Ca4Co4BCSi2 (C2/m) was studied in N12, where its mean density of states in a window of roughly ±0.4 eV centred on EF equals 0.493 states/eV per atom and its E_mix (ref. Ca₂Co₂CSi and Ca₂Co₂BSi, both Immm) equals 0.311 meV/atom.